## amorphous indium gallium zinc oxide with an atomic ratio of In:Ga:Zn = 2:3:1, In atom (bonded to 6 O; to 5 O without the defect; 3.79 Å from the defect) at interstitial H (charge -1; as H on metal; nearest metals In at 1.7 Å, In at 3.0 Å, Ga at 3.1 Å, Ga at 3.3 Å and Ga at 3.6 Å)
DFT-r2SCAN results
remark: not checked against measurements; a learned potential made the glass; usually not the lowest form at this charge; without the cell's charged background, about 0.2 eV higher per unit of positive charge; with the core hole its sign may differ
In 1s binding energy shift in the initial-state approximation, relative to the In mean in the pristine film: -0.14 eV
change in the atom's initial-state In 1s binding energy on introducing the defect: -0.13 eV

## polar orthorhombic (Pca21) ZrO2 with La on 6.25% of the cation sites and H on 3.12% of the anion sites, stress-free, one quasi-random Zr30La2O62H2 cell, uniform polarization reversal with the polar and spacer layers swapping roles
DFT-r2SCAN results
remark: the same calculation in r2SCAN+rVV10 missed its lab check; real films switch at far lower fields
ideal coercive field from the steepest point of the switching energy profile, forward: 9.8 MV/cm
theoretical intrinsic coercivity from the steepest slope of the polarization-reversal path, backward: 6.6 MV/cm

## beta-silicon nitride (space group P6$_{3}$/m), technetium substituting for silicon, net spin 0 μB at charge -1 and 1 μB at charge -2
DFT-r2SCAN results
remark: the carrier changes its orbital on the way; such barriers missed their lab check, and real ones can be far lower
Marcus-theory energy barrier to electron capture, initial charge -1: 0.00 eV

## P63mc 4H-SiC with 2.78% Mg occupancy of the Si sublattice (1.3×10²¹ cm⁻³), periodic array of neutral dopants, site beside 4 C (quasi-cubic), at the undoped r2SCAN lattice, site symmetry 3m, no spin-orbit coupling
HSE06 on r²SCAN geometries results
remark: not checked against measurements
computed band gap of the pristine host: 3.137 eV

## interstitial B near the interface of HfO2/SiO2 on Si(001) (model 2), 0.0 Å into the amorphous SiO2 from interface 3, the second interface of SiO2 with HfO2, bonded to 2 O at charge +3, bonded to 2 Hf + 1 O at charge -1
TASK results
remark: one site in one model; one charge is only metastable; includes a wider rearrangement of the stack; the defect moves or rebonds away from this site; not converged with the cell's size; its depth differs with its charge; the same calculation in HSE06 missed its lab check
E(+3/+1) − E$_{V}$, with E$_{V}$ of Si: -0.82 eV
E(+2/+1) − E$_{V}$, with E$_{V}$ of Si: -1.40 eV
E(+1/0) − E$_{V}$, with E$_{V}$ of Si: 2.68 eV
E(+1/-1) − E$_{V}$, with E$_{V}$ of Si: 1.97 eV

## amorphous In-Ga-Zn oxide (In:Ga:Zn = 5:1:3), O atom (bonded to 2 In and 2 Zn; 3.67 Å from the defect) at an O vacancy (charge 0; the missing O was bonded to 2 In and 2 Zn; nearest metals Zn at 1.5 Å, In at 1.9 Å, In at 2.0 Å, Zn at 2.9 Å and Zn at 3.5 Å)
HSE06 on r²SCAN geometries results
remark: such values missed their lab check; a learned potential made the glass; the structure isn't a minimum in HSE06; the sign means little, as η is near 1
¹⁷O quadrupole coupling C_Q (eQV_zz/h): 2.08 MHz

## quartz-type germanium dioxide, vacancy–hafnium defect pair (v$_\text{O}$–Hf$_\text{Ge}$), charge +2, atom: O with 1 Ge at 1.74 Å and 1 Hf at 1.97 Å, 1.9 Å from the defect
HSE06 ΔSCF on r²SCAN geometries results
remark: such values missed their lab check
E$_{B}$(O 1s) − E$_{B}$(O 1s, perfect crystal): 0.23 eV

## Cl-terminated Si(100)-(2×1) (one Cl per dimer atom), I atom (bonded to Si of the surface) of reacted TiI4 (split into ClI3Ti (with Cl from the slab, with no bond to the surface) and I (on Si)), coverage 0.85 per nm²
r²SCAN ΔSCF on r²SCAN+rVV10 geometries results
remark: its lab check passed, but had no case like this; other products may be lower
I 3d5/2 core-level binding energy (CLBE, from the surface's pre-adsorption vacuum level, aligned to one measured peak): 625.00 eV

## 4H-silicon carbide, oxygen–vacancy defect pair (O$_\text{i}$–v$_\text{Si}$), on the hexagonal site of Si, net spin 1 μB at charge +1 and 0 μB at charge 0
HISS results
remark: the same atoms are lower as another defect; the spin is unsure; may be a broken-symmetry spin state; the carrier changes its orbital on the way; such barriers missed their lab check, and real ones can be far lower
Marcus-theory energy barrier to electron capture, initial charge +1: 0.68 eV
nonradiative hole capture barrier in the Marcus approximation, charge state 0 before capture: 0.01 eV

## germanium (Ge), tellurium substitutional, neutral, 1e20 defects/cm³
PBEsol (partly with r²SCAN force constants) + T-matrix and Boltzmann transport results
remark: the same calculation in r2SCAN missed its lab check; from a small supercell, whose images affect the defect strongly; the host's gap nearly or wholly closes in this functional; the force constants are rough
lattice thermal conductivity at 300 K with defect scattering from the mass difference only: 43.1 W/m-K
lattice thermal conductivity at 300 K with defect scattering from force-constant changes only: 36.8 W/m-K

## amorphous In-Zn oxide (In:Zn = 1:1), In atom (bonded to 6 O at 2.11 to 2.29 Å), defect-free, quenched sample 6
HSE06 on r²SCAN geometries results
remark: such values missed their lab check, which had only other elements; a learned potential made the glass
quadrupole coupling constant C_Q of ¹¹⁵In: 100 MHz

## aluminum nitride (AlN), vacancy–lithium defect pair (v$_\text{N}$–Li$_\text{Al}$), charge -1, atom: N with 3 Al at 1.82 to 1.83 Å and 1 Li at 1.97 Å, 2.0 Å from the defect
HSE06 ΔSCF on r²SCAN geometries results
remark: such values missed their lab check
E$_{B}$(N 1s) − E$_{B}$(N 1s, perfect crystal): -1.64 eV

## the gas-phase silylation In(CH3)3 + Si2Cl6 → In(SiCl3)(CH3)2 + SiCl3CH3
transition-state theory with Eckart tunneling on PW6B95-D3(BJ)//ωB97X-D3(BJ) results
remark: not checked against measurements; a lower saddle may exist
base-10 logarithm of the limiting high-pressure rate constant k$_{∞}$ in cm³ molecule⁻¹ s⁻¹ at 100 °C: -27.9
base-10 logarithm of the limiting high-pressure rate constant k$_{∞}$ in cm³ molecule⁻¹ s⁻¹ at 200 °C: -25.4
base-10 logarithm of the limiting high-pressure rate constant k$_{∞}$ in cm³ molecule⁻¹ s⁻¹ at 300 °C: -23.8
base-10 logarithm of the limiting high-pressure rate constant k$_{∞}$ in cm³ molecule⁻¹ s⁻¹ at 400 °C: -22.6

## amorphous In-Zn oxide (In:Zn = 5:1), Zn atom (bonded to 4 O; 3.84 Å from the defect) at an O vacancy (charge 0; the missing O was bonded to 3 In and 1 Zn; nearest metals In at 2.1 Å, Zn at 2.1 Å, In at 2.1 Å, In at 2.4 Å and In at 3.8 Å)
DFT-r2SCAN results
remark: such values missed their lab check; a learned potential made the glass; it may ionize in a larger cell
QCC C_Q for Zn-67: -22.1 MHz
EFG asymmetry parameter η: 0.89

## single W adatom on Pd-substituted Al(111) (Pd in 1/4 of the top layer)
r²SCAN+rVV10 results
remark: the adatom is metastable, as it's lower once it enters or rearranges the surface; the adatom is partly embedded, or the surface buckles under it; functionals disagree on its spin; the added element's arrangement is assumed
energy change on exchange with a surface atom: -2.587 eV

## otherwise clean Si0.75Ge0.25(001)-2×1, band of the bend of SiH bonded to three Si (2 modes per cell) at the reacting site before the step Cl* + H* → HCl(g) (at the two atoms of one dimer (Si-Cl and Si-H)), 2.4 nm² cell
DFT-PBEsol results
intensity-weighted band centre (harmonic): 588 cm^-1